Calculated properties

Formula, Symmetry, Theory, Remark, Result
C₈H₈Cl₂CoN₄, I4₁22, r2SCAN+rVV10, -, avg. on-site spring constant k of Co 144 N/m; avg. on-site spring constant k of C 834 N/m; avg. on-site spring constant k of N 633 N/m; avg. on-site spring constant k of H 235 N/m; avg. on-site spring constant k of Cl 54 N/m
BaGaSnH, P3m1, r2SCAN + SOC, "The undoped crystal's own electrons and holes change the coefficient by 10 μV/K or more up to 10¹⁸ per cm³ at 600 K and up to 10¹⁹ at 900 K, and the second set's often at heavier doping and lower temperature too. Those values hang on the gap, and on giving electrons and holes the same relaxation time. r2SCAN usually makes a gap too narrow. HSE06 gives these bands a gap of 0.69 eV", intrinsic electrical conductivity in the a direction divided by the relaxation time at room temperature 0.00027 ×10¹⁸ per Ω m s; intrinsic electrical conductivity in the a direction divided by the relaxation time at 600 K 0.045 ×10¹⁸ per Ω m s; intrinsic electrical conductivity in the a direction divided by the relaxation time at 900 K 0.39 ×10¹⁸ per Ω m s; relaxation-time-normalized electrical conductivity of the undoped crystal parallel to the c axis at room temperature 2.4e-05 ×10¹⁸ per Ω m s; relaxation-time-normalized electrical conductivity of the undoped crystal parallel to the c axis at 600 K 0.0052 ×10¹⁸ per Ω m s; relaxation-time-normalized electrical conductivity of the undoped crystal parallel to the c axis at 900 K 0.060 ×10¹⁸ per Ω m s